{"formula": "aqueous cleavage of the Si-N bond of Si(OSi(OH)3)(OH)2-NHSiH3 (a cluster model of nitride with silica on it) by HO2⁻ (keeping its O-O bond)", "case": "3 further explicit waters, etchant at 1 mol/L, associative path", "xc": "LC-ωPBE-D3(BJ)/SMD//B3LYP-D4", "remark": "this method missed its lab check", "reactant-complex free energy at 25 °C, referenced to the free reactants [kJ mol⁻¹]": -18.5, "Gibbs free energy of the first transition state (Si-O bond formation) relative to the separated reactants at 25 °C [kJ mol⁻¹]": 15.0, "G_rel of the 1st intermediate (adduct, T = 25 °C, referenced to separated reactants) [kJ mol⁻¹]": -0.3, "Gibbs free energy of the second transition state (H transfer) relative to the separated reactants at 25 °C [kJ mol⁻¹]": 22.7, "G_rel of intermediate 2 (adduct, 25 °C, reference: reactants at infinite separation) [kJ mol⁻¹]": -6.1, "free energy at 25 °C of the third activated complex (cleavage of the Si-N bond) with the separated reactants taken as zero [kJ mol⁻¹]": 9.6}
{"formula": "amorphous indium-gallium oxide (1:2 In:Ga)", "case": "Ga atom (bonded to 5 O; 3.40 Å from the defect) at an O vacancy (charge 0; the missing O was bonded to 2 In and 1 Ga; nearest metals Ga at 1.6 Å, In at 1.7 Å, In at 2.7 Å, In at 2.9 Å and Ga at 3.4 Å)", "xc": "DFT-r2SCAN", "remark": "such values missed their lab check; a learned potential made the glass", "⁷¹Ga quadrupole coupling C_Q (eQV_zz/h) [MHz]": 16.6, "quadrupole asymmetry parameter η": 0.62}
{"formula": "(CH3)2NNH2* dissociating to N(CH3)2* + NH2* on Ru(0001) carrying 1.3 preadsorbed ethylbenzene per square nanometre", "case": "1.59 nm² cell, PhEt: ethylbenzene", "xc": "rev-vdW-DF2", "remark": "this method missed its lab check on clean surfaces' barriers; any barrier to entering the layer is left out", "transition-state energy relative to the gas-phase reactant [eV]": -1.07}
{"formula": "reduction [TeOF5(OH)]²⁻ + 2 H⁺ + 2 e⁻ = [TeF5(OH)]²⁻ + H2O in aqueous solution", "xc": "DLPNO-CCSD(T)/CBS//B3LYP-D4 plus ωB97M-V/SMD solvation with no outer waters", "remark": "the same calculation in ωB97M-V/SMD missed its lab check; the method's mean absolute error on like measurements is 0.29 V", "standard potential E° vs. SHE [V]": 1.19}
{"formula": "HI adsorbed on Pt(111)", "xc": "rev-vdW-DF2", "remark": "this method missed its lab check on binding energies; some starts fell apart, so it may be short-lived", "adsorption Gibbs free energy ΔG_ads(T, p) at T = 200 °C and p = 10 Pa, harmonic approximation [eV]": 0.32, "adsorption Gibbs free energy ΔG_ads(T, p) at T = 300 °C and p = 10 Pa, harmonic approximation [eV]": 0.53, "adsorption Gibbs free energy ΔG_ads(T, p) at T = 400 °C and p = 10 Pa, harmonic approximation [eV]": 0.74}
{"formula": "wurtzite AlN", "case": "complex formed by hydrogen at an interstitial site and a titanium-for-aluminum substitution, net spin 1 μB at charge +1 and 0 μB at charge 0, in a metastable form at charge +1", "xc": "DFT-r2SCAN", "remark": "one charge is never the lowest (negative U); such values missed their lab check", "PL FWHM (0 K, electron capture, initial charge +1) [eV]": 0.72}
{"formula": "amorphous In-Ga-Zn oxide (In:Ga:Zn = 4:1:1)", "case": "O atom (bonded to 2 In, 1 Ga and 1 Zn; 3.47 Å from the defect) at an O vacancy (charge 0; the missing O was bonded to 2 In, 1 Ga and 1 Zn; nearest metals Zn at 1.7 Å, Ga at 1.7 Å, In at 2.4 Å, In at 2.4 Å and Ga at 3.3 Å)", "xc": "LAK on r2SCAN geometries", "remark": "such values missed their lab check; a learned potential made the glass", "C_Q (e²qQ/h) of ¹⁷O [MHz]": -2.59}
{"formula": "an O vacancy near the interface of SiO2 on Si3N4 (model 2)", "case": "5.4 Å into the amorphous SiO2 from interface 1, at a site bonded to 2 Si", "xc": "DFT-HSE06", "remark": "one site in one model; the carrier is trapped on other atoms nearby; its rebonding leaves an atom further out short of a bond", "total spin magnetic moment (q = +1) [μB]": 1, "shortest Si-Si distance across the vacancy in charge state +1 [angstrom]": 4.20, "maximum on-site spin moment from Hirshfeld partitioning, on Si, charge state +1 [μB]": 0.69}
{"formula": "Si0.5Ge0.5(100), with OH on each dimer's Si and H on its Ge, on alternate sides of the row", "case": "reaction O-H* + TiCl4 → O-TiCl3* + HCl (first ligand exchange), 1.22 nm² cell", "xc": "HSE06-D3(BJ)//r2SCAN+rVV10 with a ωB97M-V cluster correction", "remark": "not checked against measurements; one random arrangement of the alloy", "adsorption energy prior to reaction, negative for binding [eV]": -1.02, "energy change on going from the separated reactants to the separated products [eV]": -0.67, "reaction energy excluding product desorption (separated reactants to adsorbed products) [eV]": -0.89, "desorption energy E_des (gaseous product) [eV]": 0.22}
{"formula": "the aqueous half-reaction [CuF3(H2O)3] + e⁻ ⇌ [CuF3(H2O)]⁻ + 2 H2O", "xc": "PBE0-D3(BJ)/SMD//B3LYP-D4 with no outer waters and a literature proton hydration energy", "remark": "the same calculation in ωB97M-V/SMD missed its lab check; the method's mean absolute error on like measurements is 0.38 V", "standard potential E° vs. SHE [V]": 2.39}
{"formula": "reaction Ru(C6H6)(chd)* → Ru(chd)* + C6H6* on Al/Ru-terminated RuAl(110)", "case": "chd: 1,3-cyclohexadiene", "xc": "r2SCAN+rVV10//rev-vdW-DF2", "remark": "this method puts whole depositions too far uphill; the slab's lower magnetic state isn't used", "reaction energy relative to isolated adsorbed species, without coadsorbate interactions [eV]": -2.44}
{"formula": "gaseous GaMe3(PMe3)", "case": "name: trimethyl(trimethylphosphine)gallium", "xc": "binary-encounter-Bethe (BEB) theory on G0W0 levels//ωB97X-D3(BJ)", "remark": "not checked against measurements", "total ionization cross section at an incident electron energy of 10 eV [Å²]": 0.524, "total ionization cross section at an incident electron energy of 12 eV [Å²]": 1.53, "total ionization cross section at an incident electron energy of 15 eV [Å²]": 4.37, "total ionization cross section at an incident electron energy of 20 eV [Å²]": 10.6, "total ionization cross section at an incident electron energy of 30 eV [Å²]": 19.4, "total ionization cross section at an incident electron energy of 50 eV [Å²]": 25.9}